Computed values

According to DD-r²SCAN, the (S<sub>Si</sub>–Sn<sub>Si</sub>) defect complex in Si (in its lowest form at each charge) has a transition level ε(1+/0) measured from the VBM of 0.88 eV, a rate of change with pressure of E<sub>T</sub> − E<sub>V</sub> for the (+1/0) level of -8 meV/GPa and a ∂(E<sub>CBM</sub> − ε(+1/0))/∂P of -9 meV/GPa.